First-principles data

r2SCAN run on MgZnHfTiN4 (space group P2/m), -1.2% biaxial strain in the (001) plane finished: energy relative to the unstrained cell = 4.680 meV/atom, mean in-plane stress, positive in tension = -6.069 GPa
PBEsol run on Hf2GeSiO8 (space group C2/m) finished: shear modulus (Hill average) = 123.9 GPa, Young's modulus (Hill average) = 316.7 GPa, Poisson's ratio (Hill average) = 0.278, longitudinal speed of sound in a polycrystal = 7.247 km/s, transverse speed of sound in a polycrystal = 4.017 km/s
LDA run on RbAlPH (space group P63mc) finished: hole mass (harmonic mean over directions) = 0.783 m_e, shear modulus (Hill average) = 27.92 GPa, Young's modulus (Hill average) = 69.38 GPa, elastic constant C11 = 93.88 GPa, elastic constant C12 = 37.93 GPa
PET-MAD-S 1.6 (machine-learned potential) run on GaAl4As5 (space group I-4) finished: bulk modulus = 67 GPa